First-principles data

[r2SCAN] zircon scandium orthovanadate (110) surface, 7.2 Å film: E_surf = 0.90 J/m2
[HSE06] CoPtNi3 [I4mm], (110) surface, 7.3 Å film: magnetic moment per atom = 1.00 Bohr magnetons per atom